Computed values

Q: What does DFT-r2SCAN give for Pd2NpSi2 in I4/mmm (remark: not the ground state)?
A: The magnetization M is 0.8 μB/atom.

Task: estimate the r²SCANh result for HoSCl in Pmmn (at 2 GPa).
Answer: magnetization M 1.3 μB/atom

Q: What does DFT-r2SCAN give for RuYbO3 in Pnma?
A: The magnetization M is 0.4 μB/atom.

Task: estimate the DFT-HSE06 result for Mn2LaSr2O7 in I4mm (FM state).
Answer: magnetization M 0.6 μB/atom